Simulation summary

formula  space group  system  method  remark  result
Nb4Ba5O15  P-3m1  In substituting for Nb (3-fold site), 1 of 4 replaced  r²SCAN  -  net spin moment of the cell 2 μB; largest spin moment on one atom 0.645 μB
Zr2Mn2AgLiS8  Imm2  -  r²SCAN  not the ground state  largest spin moment on one atom 3.918 μB; energy of mixing from LiMnZrS4 and AgMnZrS4 in the Imma structure -0.214 meV/atom
PdBa2O2F2  I4/mmm  Rb substituting for Ba, 1 of 10 replaced  r²SCAN  -  density of states within about 0.4 eV of the Fermi level 0.444 states/eV per atom
SnPb4S4Se  C2/m  neutral H interstitial, 30-atom supercell, referenced to the pure elements  LDA  doubtful: it includes the strain energy of another functional's geometry  defect formation energy 1.03 eV